Simulation summary

gas-phase ion-pair formation e⁻ + TeH(NHtBu) → TeH⁻ + NHtBu⁺ (rearranged) + e⁻
functional: r²SCAN-D4//ωB97X-D3(BJ)
remark: not checked against measurements
thermochemical threshold energy at 0 K: 4.80 eV

the gas-phase dissociative electron attachment e⁻ + Hf(GeH3)(NMe2)3 → Hf(GeH3)(NMe2)2 + NMe2⁻
functional: ωB97M-V//ωB97X-D3(BJ)
remark: not checked against measurements
thermochemical threshold energy at 0 K: 3.96 eV

gas-phase ion-pair formation e⁻ + CoCp(CO)(NCMe) → CoCp(NCMe)⁻ + CO⁺ + e⁻, NCMe: acetonitrile
functional: r²SCAN-D4//ωB97X-D3(BJ)
remark: not checked against measurements; the double hybrid and the other functionals disagree; a ground state's spin is unsure
thermochemical threshold energy at 0 K: 14.30 eV

gas-phase ion-pair formation e⁻ + MgCp(CF3) → MgCp⁺ + CF3⁻ + e⁻
functional: PBE0-D3(BJ)//ωB97X-D3(BJ)
remark: not checked against measurements
thermochemical threshold energy at 0 K: 7.87 eV

gas-phase Mn(O2CH)⁺ production via e⁻ + Mn(O2CH)2 → Mn(O2CH)⁺ + O2CH + 2e⁻
functional: CCSD(T)//ωB97X-D3(BJ)
remark: not checked against measurements
thermochemical threshold energy at 0 K: 12.42 eV

gas-phase dissociative ionization e⁻ + Mo(CO)5(py) → Mo(CO)4(py)⁺ + CO + 2 e⁻, py: pyridine
functional: ωB97M-V//ωB97X-D3(BJ)
remark: not checked against measurements; far from the other functionals
thermochemical threshold energy at 0 K: 8.20 eV

gas-phase dissociative ionization e⁻ + Se(NMe2)2 → Se(NMe2) + NMe2⁺ (rearranged) + 2 e⁻
functional: B2GP-PLYP-D3(BJ)//ωB97X-D3(BJ)
remark: not checked against measurements
thermochemical threshold energy at 0 K: 7.51 eV

gas-phase ion-pair formation e⁻ + MnCp(CO)(N2) → Mn(CO)(N2)⁺ + Cp⁻ + e⁻
functional: ωB97M-V//ωB97X-D3(BJ)
remark: not checked against measurements; a ground state's spin is unsure
thermochemical threshold energy at 0 K: 7.75 eV

gas-phase dissociative ionization e⁻ + PH(NMe2) → PH + NMe2⁺ (rearranged) + 2 e⁻
functional: CCSD(T)//ωB97X-D3(BJ)
remark: not checked against measurements
thermochemical threshold energy at 0 K: 8.64 eV

gas-phase dissociative ionization e⁻ + SbCl3(SMe2) → SbCl2(SMe2) + Cl⁺ + 2 e⁻
functional: ωB97M-V//ωB97X-D3(BJ)
remark: not checked against measurements
thermochemical threshold energy at 0 K: 16.39 eV

gas-phase electron-impact dissociative ionization TaF4(NiPr2) + e⁻ → F⁺ + TaF3(NiPr2) + 2e⁻
functional: PBE0-D3(BJ)//ωB97X-D3(BJ)
remark: not checked against measurements
thermochemical threshold energy at 0 K: 23.29 eV

gas-phase dissociative ionization e⁻ + Si(NH2)(NMe2)2 → Si(NH2)(NMe2) + NMe2⁺ (rearranged) + 2 e⁻
functional: PBE0-D3(BJ)//ωB97X-D3(BJ)
remark: not checked against measurements
thermochemical threshold energy at 0 K: 7.78 eV

gas-phase dissociative ionization e⁻ + MgCp(NHtBu) → Mg(NHtBu)⁺ (rearranged) + Cp + 2 e⁻
functional: ωB97M-V//ωB97X-D3(BJ)
remark: not checked against measurements
thermochemical threshold energy at 0 K: 10.18 eV

gas-phase dissociative electron attachment e⁻ + SnH2(NMe2)2 → SnH2(NMe2) + NMe2⁻
functional: CCSD(T)//ωB97X-D3(BJ)
remark: not checked against measurements
thermochemical threshold energy at 0 K: 2.07 eV

gas-phase dissociative electron attachment e⁻ + Nb(O)H(OiPr)2 → Nb(O)H(OiPr) + OiPr⁻
functional: B2GP-PLYP-D3(BJ)//ωB97X-D3(BJ)
remark: not checked against measurements
thermochemical threshold energy at 0 K: 3.35 eV

gas-phase dissociative electron attachment e⁻ + ScPhCl2 → ScPhCl⁻ (rearranged) + Cl
functional: B2GP-PLYP-D3(BJ)//ωB97X-D3(BJ)
remark: not checked against measurements
thermochemical threshold energy at 0 K: 4.36 eV